1. Ta2YLuO8 [P2], neutral Ta vacancy (VTa) (site 2 of 2), calculated in a cell of 24 atoms: PBE mean outward shift of the defect site's first shell of neighbours 0.380 Å, largest shift of a host atom 0.978 Å